Calculated properties

compound, symmetry, case, functional, computed bandgap [eV]
Ba₂GeNAs, P2₁/m, -, HSE12, 0.67
ordered HfTi₂Si₀.₅Ge₀.₅O₈, Immm, -, PBEsol0, 4.10
MgAuZn2, I4/mmm, -, LDA, 0.00
Sc6RhAs2, P-62m, "(10-10) surface, 12.7 Å film", r2SCAN, 0.00
InLi₂SbSe₄, I4̄m2, "(1 0 0)-oriented surface, film thickness 5.6 Å", HSE06, 1.11
Ag₃Sc₂Mg₂, R3̄m, "(101̄1)-oriented surface, film thickness 8.1 Å", HSE12s, 0.00
Ca6O5F, C2/m, "(010) surface, 10.1 Å film", HISS, 0.00
AlRuSrO₆, P312, "(112̄0)-oriented surface, film thickness 5.0 Å", HSE06, 1.03
Ru4Pd4SbAs3, P-43m, -, MS-B86bl, 0.00
Pb₂SrBr₆, C2/m, -, LDA, 2.27
Zn₂Y₂Ca, P4/mbm, "(1 0 1)-oriented surface, film thickness 11.8 Å", HSE06, 0.00
ordered Ti₂HfIr₂CoAl₁.₅Ga₀.₅, Fmm2, -, PBEsol, 0.00